Calculated properties

- trigonal CGe3Si3Sn (P3m1, #156): r2SCAN meta-GGA lowest optical phonon frequency at Γ (imaginary shown as negative) 62.45 cm^-1
- tetragonal GeSe5Sn4 (I4, #79): r2SCAN+rVV10 (remark: doubtful: it includes the strain energy of another functional's geometry) formation energy -0.4 eV atom⁻¹
- D022 Ni3V (I4/mmm, #139), ε_[001] = -0.8%, uniaxial: CHGNet 0.3.0 (machine-learned potential) (remark: without LO-TO splitting) highest-frequency Γ mode without LO–TO splitting 185 cm^-1
- CaZrTeO6 (P312): PET-MAD-S 1.6 (machine-learned potential) (remark: without LO-TO splitting) highest-frequency Γ mode without LO–TO splitting 685 cm^-1
- Ba4Pt (Pm-3m): WC formation energy -0.4 eV atom⁻¹
- InGaAl2P4 (Amm2): DFT-LDA formation energy -0.4 eV atom⁻¹
- trigonal AsB3N2 (P3m1, #156), under 6 GPa: r2SCAN meta-GGA phonon resistivity ρph perpendicular to c at T = 300 K 19.47 μΩ·cm, phonon resistivity ρph parallel to c at T = 300 K 35.01 μΩ·cm, λ 0.305, mean free path of electrons at 300 K 14.72 nm
- tetragonal Ag2KPSe4 (I-42m, #121): r2SCAN meta-GGA atomic volume 26 Å³/atom